First-principles data

Q: What does HISS give for the (110) surface of HfPd4Zn5 (P4/mmm) (8.7 Å film)?
A: The work function is 4.50 eV.

Task: estimate the DFT-LDA result for neutral interstitial Li in NaLiY2F8 (Cmcm, No. 63) (24-atom simulation cell, with respect to the elemental phases) (remark: doubtful: it includes the strain energy of another functional's geometry).
Answer: formation energy 1.03 eV

Q: What does HSE give for Zr2Ti2GeSi (P4mm, No. 99)?
A: The DOS near EF (about ±0.4 eV) is 0.629 states/eV per atom.

Task: estimate the PET-OMat-S (machine-learned potential) result for FeCo4Ni4 (I4/mmm).
Answer: volume per atom 10.9 Å3/atom

Q: What does HSE give for Mn4SiGe3 (R3, No. 146)?
A: The theoretical bandgap energy is 0.00 eV.

Q: What does SevenNet-l3i5 (machine-learned potential) give for Ag2Sn2SiGe3Te8 (C2/m, No. 12)?
A: The bulk modulus B0 is 46 GPa.

Q: What does HSE give for a Zr4ZnGa(101) slab (P4/mcc, No. 124) (d_slab = 6.1 Å)?
A: The DOS near EF (about ±0.2 eV) is 0.835 states/eV per atom.

Q: What does HSE give for a Se-on-Te substitution (3-fold site) in Cr4VTe8 (P-3m1, No. 164) (on 1 of 16 sublattice sites)?
A: The substitution energy is -0.44 eV.

Q: What does HSE give for a RhCo(110) slab (I4_1/amd, No. 141) (d_slab = 10.2 Å) (remark: doubtful)?
A: The work function is 4.42 eV.

Q: What does r²SCAN give for an Ag-on-Ca substitution in ilmenite-type CaSnO3 (on 1 of 8 sublattice sites)?
A: The net spin magnetic moment per cell is 1 Bohr magnetons and the largest local spin magnetic moment μ_spin is 0.399 Bohr magnetons.

Q: What does r²SCAN give for a neutral Ni vacancy (site 2 of 7) in PtNi14Cu (Amm2, No. 38) (48-atom supercell)?
A: The average outward displacement of the defect's nearest neighbors is -0.027 Å and the largest atomic shift in the host crystal is 0.039 Å.

Q: What does r²SCAN give for an InSn5(010) slab (Cmmm, No. 65) (d_slab = 14.4 Å)?
A: The theoretical bandgap energy is 0.00 eV.

Task: estimate the r²SCAN result for Pb8Se3Te2S3 (P2/m, No. 10).
Answer: enthalpy of formation -0.59 eV/atom

Task: estimate the GGA-PBEsol result for a NaPSe3(010) slab (C2/m, No. 12) (d_slab = 7.7 Å).
Answer: ionization potential (IP) 4.40 eV

Q: What does r²SCAN give for a LaAuO(11-20) slab (R-3m, No. 166) (d_slab = 10.1 Å)?
A: The theoretical bandgap energy is 1.02 eV.

Q: What does LAK give for rhombohedral Bi (R-3m) (remark: doubtful)?
A: The DOS near EF (about ±0.4 eV) is 0.121 states/eV per atom.

Task: estimate the r2SCAN+D3(BJ) result for a neutral W vacancy (next to 4 S and 2 Se) in WSSe (Pmma, No. 51) (24-atom supercell).
Answer: average outward displacement of the defect's nearest neighbors 0.020 Å and largest atomic shift in the host crystal 0.122 Å

Q: What does r2SCAN+D3(BJ) give for a Si-on-Bi substitution (site 1 of 3) in Bi3InSe6 (Cm, No. 8) (on 1 of 9 sublattice sites)?
A: The lattice constant a is 7.067 Å, the b lattice parameter is 4.084 Å, the lattice constant c is 19.58 Å, the ⟨dNN⟩ (dopant site, 6-fold coordination) is 2.936 Å and the volumetric strain based on volume per atom is -0.114 %.

Task: estimate the r2SCAN+SOC result for a neutral Ta antisite on the Ru site (14-fold site) in TaRu3Si2 (P4/mmm, No. 123) (24-atom supercell).
Answer: DOS near EF (about ±0.4 eV) 0.538 states/eV per atom

Task: estimate the GGA-PBEsol result for a slab model of the (001) surface of CdHgTe2 (slab thickness of about 12 Å, surface indexed in the ordered cell).
Answer: E_vac − E_CBM 3.96 eV

Task: estimate the mBEEF result for a Be-on-Ag substitution in chalcopyrite AgAlTe2 (on 1 of 10 sublattice sites) (remark: doubtful: it includes the strain energy of another functional's geometry).
Answer: substitution energy 1.60 eV

Task: estimate the DFT-LDA result for a V4MoIr5(110) slab (P4/mmm, No. 123) (d_slab = 7.7 Å).
Answer: DOS near EF (about ±0.2 eV) 1.195 states/eV per atom

Q: What does DFT-LDA give for CrZn3Ir5 (Imm2, No. 44) (remark: doubtful: it includes the strain energy of another functional's geometry)?
A: The ΔH_mix relative to CrIr8 (I4/mmm) and CrZn8 (I4/mmm) is -46.36 meV atom⁻¹.

Q: What does EV93 give for LiDySe2 (R-3m, No. 166)?
A: The DOS near EF (about ±0.2 eV) is 1.136 states/eV per atom, the mean magnitude of the group velocity on the Fermi surface is 0.667 10⁵ m/s, the spin polarization ratio near the Fermi energy is -96.44 % and the largest local spin magnetic moment μ_spin is 4.718 Bohr magnetons.